DFT results

Compound & Case & Functional & Computed band gap [eV] & experiment \\
\hline
alpha-Rh2O3 & r2SCAN-optimized structure & QSGW & 2.45 & band gap 1.4 eV (I) \\